{"compound": "rhombohedral Nb2Fe3Co", "space_group": "R-3m", "method": "r²SCAN", "formation energy per atom [eV/atom]": -0.04}
{"compound": "tetragonal MgAl2S4", "space_group": "P-4m2", "system": "no spin", "method": "r2SCAN+rVV10", "formation energy per atom [eV/atom]": -1.37}
{"compound": "orthorhombic Li2BeGeO4", "space_group": "C222_1", "method": "r2SCAN+rVV10", "formation energy per atom [eV/atom]": -2.39}
{"compound": "NaTcO(AsO4)", "space_group": "C2/c", "method": "HSE06", "formation energy per atom [eV/atom]": -1.57}
{"compound": "orthorhombic Sc3WO6", "space_group": "Ibca", "method": "r2SCAN+U", "formation energy per atom [eV/atom]": -3.31}
{"compound": "Ir2Si3", "space_group": "P-4c2", "method": "r²SCAN", "formation energy per atom [eV/atom]": -0.36}
{"compound": "Mo5P3", "space_group": "P21/m", "system": "no spin", "method": "r2SCAN+rVV10", "formation energy per atom [eV/atom]": -0.48}
{"compound": "orthorhombic Mn2BiSb", "space_group": "Pnma", "method": "r²SCAN", "formation energy per atom [eV/atom]": -0.14}